crystal	symmetry	system	theory	remark	result
monoclinic HfO2	P21/c	In on Hf's site next to interstitial Li, charge -1, spin 1/2, about C1 symmetry, nucleus: O with 4 Hf at 2.12 to 2.28 Å, 2.14 Å from the atom with the most spin	PBEsol on HSE06 geometries	this charge is never the stable one	Fermi contact hyperfine coupling a_iso of ¹⁷O 1.08 MHz; electron–nuclear dipolar coupling constant T for ¹⁷O (A∥ = A_iso + 2T) -5.83 MHz; eQV_zz/h at the ¹⁷O nucleus -0.45 MHz; spin density integrated over the atom's Voronoi cell 0.074 electrons
α-Al2O3	-	Ga_{Al}-Zn_{Al}, charge +1, spin 1, about C1 symmetry, nucleus: O with 3 Al at 1.87 to 1.96 Å and 1 Zn at 1.92 Å, 2.76 Å from the atom with the most spin	PBEsol on HSE06 geometries	HSE06, which gave the structure, may spread the hole too far	Fermi contact hyperfine coupling a_iso of ¹⁷O -7.25 MHz; electron–nuclear dipolar coupling constant T for ¹⁷O (A∥ = A_iso + 2T) -12.7 MHz; eQV_zz/h at the ¹⁷O nucleus -4.17 MHz; spin density integrated over the atom's Voronoi cell 0.156 electrons
monoclinic ZrO2	-	Sc_{Zr}-Ta_{Zr}, charge +1, spin 1/2, about C1 symmetry, nucleus: O with 3 Zr at 2.06 to 2.16 Å, 2.73 Å from the atom with the most spin	DD-PBE0 on HSE06 geometries	-	Fermi contact hyperfine coupling a_iso of ¹⁷O -3.57 MHz; electron–nuclear dipolar coupling constant T for ¹⁷O (A∥ = A_iso + 2T) -5.81 MHz; spin density integrated over the atom's Voronoi cell 0.032 electrons